crystal; symmetry; system; theory; remark; result
Sc-substituted wurtzite GaN (33.3% cation-site substitution); -; (0001) layer biaxially strained by -1%, one Ga32Sc16N48 quasirandom cell, no configurational averaging; r²SCAN+rVV10; -; "mean Bader charge of Ga 1.65 e; mean Bader charge of Sc 1.89 e; mean Bader charge of N -1.73 e"
hydroxylated monoclinic HfO2(-111) with terminal and bridging OH coverages of 2.3 and 2.3 per nm², in which 3.1 OH per nm² have been replaced by Br; -; 1.31 nm² surface cell; HSE06//r²SCAN+rVV10; -; shift of the vacuum level from the unmodified surface (against the potential deep in the slab) 0.73 eV
gas-phase reaction SiCl(CH3)3 + cyclo[OSiH2OSiH2] → Si(CH3)3(OSiH2OSiH2Cl); -; "second reactant: a molecular model of a siloxane ring of two Si; surface modeled: silica"; r²SCAN-D4//ωB97X-D3(BJ); not checked against measurements; reaction enthalpy at 298 K -138.2 kJ/mol
beta-Ga2O3; C2/m; F on O's site next to interstitial H, charge 0, at a 3-fold site of O, C1 symmetry, atom: the defect's H, with 2 Ga as neighbours; r2SCAN; -; bond angle Ga-H-Ga 105 degrees
dissociative ionization of gas-phase SiFClBrI by electron impact to give SiFClBr⁺ + I + 2e⁻; -; -; PBE0-D3(BJ)//ωB97X-D3(BJ); not checked against measurements; thermochemical threshold energy at 0 K 11.24 eV
amorphous SiO2 with 4.1 OH per 100 Å² of surface; -; "reaction O-H* + Ru(EtCp)(dmpd) → O-Ru(EtCp)* + Hdmpd (Ru(EtCp)(dmpd) = (2,4-dimethylpentadienyl)(ethylcyclopentadienyl)ruthenium) at a full inhibitor layer of acetic acid (bound by AcOH + OH* → C2H3O2* + H2O; 3.4 per nm²), 1.45 nm² slab cell, gas phase at 10 Pa"; transition-state theory on ωB97M-V//r²SCAN+rVV10; "not checked against measurements; from a constrained structure, not a true saddle; one patch of a glass that a learned potential made; the slab has a lower form; with estimated vibrations"; "log10 of the reverse rate constant in s⁻¹ (250 °C) 10.0; log10 of the reaction probability per collision (250 °C) -15.4"
germanium (Ge); Fd-3m, #227; full screw dislocation, b = 1/2⟨110⟩, ξ ∥ ⟨110⟩, most favourable core geometry identified, periodic array of dipoles with cores spaced 20 Å; r2SCAN; not checked against measurements; "lowest change in an atom's Voronoi volume from the bulk (at the core) -3.7 %; highest change in an atom's Voronoi volume from the bulk (at the core) 8.5 %"
the gas-phase dissociation InH(OMe)⁻ → InH⁻ + OCH3; -; -; ωB97M-V//ωB97X-D3(BJ); not checked against measurements; dissociation energy at 0 K 3.34 eV
4H-carborundum; -; Sr substitutional on Si (Sr(Si)), at the 2a Wyckoff position, CN = 4 (C), d_avg = 1.88 Å, Δμi = 0 for all exchanged species, referenced to the pure elements; r²SCAN with HSE06 band edges; "not converged with the cell's size; not checked against measurements"; "formation energy with Fermi level in mid gap 7.29 eV; most stable charge with Fermi level in mid gap -1 e"
(001)-(2×1) surface of Si0.75Ge0.25 strained to silicon (−1.0%), hydrogen-terminated away from the reaction site; -; reaction Cl* + H* → HCl(g) (recombinative desorption) at the two atoms of one dimer (Ge-Cl and Ge-H), 2.36 nm² surface cell; transition-state theory on RPBE//r²SCAN+rVV10; "r2SCAN+rVV10 missed its lab check on barriers; one random arrangement of the alloy; the products lie above the transition state"; "log10 of the rate constant of crossing the barrier in s⁻¹ (400 °C) 1.6; log10 of the rate constant of crossing the barrier in s⁻¹ (600 °C) 4.3; log10 of the rate constant of crossing the barrier in s⁻¹ (800 °C) 6.0; log10 of the rate constant of crossing the barrier in s⁻¹ (1000 °C) 7.1"
clean Co(0001); -; "C atom (in C4H4S; bonded to H and 2 C, and to Co of the surface; C-C 1.41 to 1.45 Å, C-surface Co 2.06 Å) of reacted thiophene (rearranged), surface concentration Γ = 1.19 nm⁻²"; PBEsol ΔSCF on r²SCAN+rVV10 geometries; "its lab check passed, but had no case like this; other products may be lower"; core-level C 1s binding energy (from the Fermi level, calibrated to one measured line) 284.21 eV
the Σ9 (771)/(-5-57)[1-10] asymmetric tilt grain boundary in fcc Ir; -; -; RPBE; "not checked against measurements; may depend on the cell's size"; work of separation 3.60 J/m²